Calculated properties

DFT (PBEsol) predicts that NbTaTiN$_{3}$ (C2/m) has a V/N of 10.1 A^3/atom.
r2SCAN0 predicts that VNa$_{2}$O$_{3}$ (Cmc2$_{1}$) has a calculated bandgap energy of 4.11 eV.
PBE0@PBE predicts that chalcopyrite ZnSiAs$_{2}$ has a calculated bandgap energy of 2.37 eV. Experimentally, it has a band gap of 1.7 eV (chalcopyrite, 298 K).
LAK gives Mo$_{4}$Se$_{5}$S$_{3}$ (Cm) (+1% uniaxial deformation along [010], cell otherwise fixed) a calculated minimum vertical band gap of 1.574 eV.
r2SCAN meta-GGA predicts that SnNiIn$_{2}$ (Fm$\bar{3}$m) has a V/N of 21.3 A^3/atom.
PBEsol0 predicts that SnTiS$_{3}$Se (P3m1) (biaxially strained by -4.5% in the (0001) plane) (remark: doubtful: the run may have ended in a false, metastable or unconverged electronic or spin state) has a calculated bandgap energy of 0.00 eV.
PBE0 gives InTaS2Se2 (Pm) (+1% biaxial strain in the (100) plane, other dimensions held) a calculated minimum vertical band gap of 1.598 eV.
r2SCAN+D4 gives Cs3Rb2Cl5 (P4/mmm) (remark: doubtful: it includes the strain energy of another functional's geometry) a formation energy from the elements of -2.24 eV per atom.
DFT (PBE) predicts that SnSi5C2Ge4 (Cm) has a cell parameter a of 16.36 Å, a lattice constant b of 3.740 Å, a lattice parameter c of 7.538 Å, a mass density of 4.245 g/cc, a mean distance to the closest neighbouring atom of 2.149 Å and an angle β between the conventional lattice vectors a and c of 103.3 degrees.
DFT (PBE) predicts that CuPt-type GaInAs$_{2}$ has a V/N of 26.7 A^3/atom.
DFT (PBE) predicts that a two-dimensional (2D) nanosheet of SnZrTe$_{4}$ (isotropic in-plane strain of +2%) has a mean distance to the closest neighbouring atom of 2.937 Å, a thickness t measured between outermost atomic centres of 3.506 Å, a shortest bond length from Zr to its first coordination sphere of 2.922 Å and a longest Zr bond length in the first coordination shell of 2.936 Å.
DFT (PBEsol) gives CoAl (Pm$\bar{3}$m) (using the SiCo cell parameters) a net spin moment of 0.00 Bohr magnetons per atom.
MACE-MPA-0 (machine-learned potential) gives NiAl$_{3}$ (Pm$\bar{3}$m) a V/N of 13.8 A^3/atom.
DFT (PBE) predicts that LaLi$_{3}$PSb (P3m1) (using the Li$_{3}$LaPAs cell parameters) has a lowest ω$_{opt}$(Γ) (< 0 if imaginary) of 103.9 1/cm.
DFT (PBEsol) predicts that AgCu2Al3 (P2/m) (+1.5% shear strain between [100] and [010]) (remark: doubtful) has a shearing stress of 0.471 GPa.
PET-OMat-S (machine-learned potential) gives Mo$_{2}$Ti$_{2}$CN$_{3}$ (P3m1) a formation energy from the elements of -0.80 eV per atom.